Simulation summary

α-cristobalite SiO2(101) with 4.9 single silanols per nm², band of the Si-O stretch of OH bonded to Si (the lower in wavenumber of 2 such; one mode per cell) at the reacting site after the step O-H* + Hf(MeCp)2Me(OMe) → O-Hf(MeCp)2(OMe)* + CH4, 1.6 nm² cell
functional: rev-vdW-DF2
remark: the product may have lower forms
average length of the bonds undergoing the stretching vibration: 1.635 Å